* beta-lithium orthotantalate in C2/c, germanium on the tantalum site (Ge_{Ta}), 1 of 4 replaced: vdW-DF2 (remark: doubtful: it includes the strain energy of another functional's geometry) energy of substitution 7.6 eV
* Ca2LaAl9 in R-3m, strontium on the calcium site (Sr_{Ca}), 1 of 8 replaced: DFT-HSE06 average DOS within approximately ±0.4 eV of the Fermi level 0.366 states/eV per atom